DFT results

Formula & Symmetry & System & Functional & Remark & P_min (q = 0), lowest principal value of the elastic dipole tensor Pij (P > 0 for expansion) [eV] & Median of the three elastic dipole tensor eigenvalues for the defect with charge 0 (positive when the crystal tends to expand) [eV] & Largest eigenvalue of the defect force-dipole tensor at charge 0 (positive when the defect expands the lattice) [eV] \\
\hline
zincblende zinc(II) selenide & #216 & (Al(Zn) + Vac(Zn)) complex, most stable geometry for each charge state & r2SCAN meta-GGA & not checked against measurements & -6.9 & -3.8 & -2.6 \\
theta-aluminium oxide & - & Ptᵢ, in the lowest-lying minimum on its diffusion path & DFT (PBEsol) & not checked against measurements & 15.6 & 23.7 & 30.3 \\
zincblende gallium(III) phosphide & #216 & (Zn(Ga) + Vac(P)) complex, most stable geometry for each charge state & r2SCAN meta-GGA & not checked against measurements & -9.9 & -2.6 & -1.9 \\
zincblende gallium(III) arsenide & #216 & Cᵢ, most stable geometry for each charge state & HSE06 hybrid DFT & the spin is unsure & -0.5 & 7.3 & 12.4 \\